Computed values

With r²SCAN + dilute-defect thermodynamics, we obtain for IrSi (Pnma) (0.2 at.% excess Ir) (remark: this method missed its lab check on diffusion in compounds; the perfect crystal would probably distort at 0 K; a lower path may exist; the crystal distorts easily, so it may depend on the cell; may not be converged with the cell's size) an effective activation energy for Ir vacancy-mediated diffusion along the a axis at 300 °C (formation + migration) of 5.75 eV, an effective activation energy for Si vacancy-mediated diffusion along the a axis at 300 °C (formation + migration) of 2.49 eV, a total effective activation energy Qa for diffusion parallel to the a axis by the Ir antisite/vacancy defect pair at 300 °C, sum of formation and migration terms of 2.10 eV, a total effective activation energy Qa for diffusion parallel to the a axis by the Si antisite/vacancy defect pair at 300 °C, sum of formation and migration terms of 11.27 eV, an effective diffusion activation energy parallel to a at 300 °C, divacancy mechanism, including formation and migration terms of 5.15 eV and a Q_eff (E_f + Em) for diffusion via Ir interstitials, ∥ a, 300 °C of 3.21 eV.